Simulation summary

## bilayer of PtSSe (S-Pt-Se from the bottom) on H-MoTe2 in AbA AcB stacking, atomic planes listed from the bottom, A/B/C for anions, layers strained to share one in-plane unit cell
r2SCAN+rVV10 results
remark: not checked against measurements
energy difference ΔE with respect to the AbA BaC stacking order: 93.68 meV per unit cell
van der Waals gap (distance between facing atomic planes): 3.927 Å
electrostatic potential offset between vacuum plateaus (top minus bottom): 571.2 mV

## an antiparallel bilayer of PtS2 on H-MoTe2 midway between AbA BaC and AbA CbA stacking, sites lettered from the bottom, anions in capitals, strained to a common lattice
rev-vdW-DF2 results
remark: not checked against measurements; sensitive to the choice of valence shells
energy difference ΔE with respect to the AbA BaC stacking order: 25.43 meV per unit cell
van der Waals gap (distance between facing atomic planes): 3.263 Å

## antiparallel bilayer of ZrS2 on H-MoTe2 in AbA CbA stacking, atomic planes listed from the bottom, A/B/C for anions, layers strained to share one in-plane unit cell
optB86b-vdW results
remark: not checked against measurements; rough, as the gap is nearly or fully closed; sensitive to the choice of valence shells
energy difference ΔE with respect to the AbA BaC stacking order: -21.42 meV per unit cell
van der Waals gap (distance between facing atomic planes): 3.093 Å

## antiparallel bilayer of MgCl2 on H-MoTe2 with its upper layer shifted 5/6 of the cell's long diagonal from AbA AcB stacking, sites lettered from the bottom, anions in capitals, strained to a common lattice, AbA BaC is at 1/3
r2SCAN+rVV10 results
remark: not checked against measurements
energy difference ΔE with respect to the AbA BaC stacking order: 33.03 meV per unit cell
van der Waals gap (distance between facing atomic planes): 3.780 Å
electrostatic potential offset between vacuum plateaus (top minus bottom): 113.9 mV

## antiparallel bilayer of HfS2 on H-MoTe2 midway between AbA BaC and AbA CbA stacking, atomic planes listed from the bottom, A/B/C for anions, layers strained to share one in-plane unit cell
rev-vdW-DF2 in Quantum ESPRESSO on VASP's geometries results
remark: not checked against measurements; rough, as the gap is nearly or fully closed; sensitive to the choice of valence shells
energy difference ΔE with respect to the AbA BaC stacking order: 7.78 meV per unit cell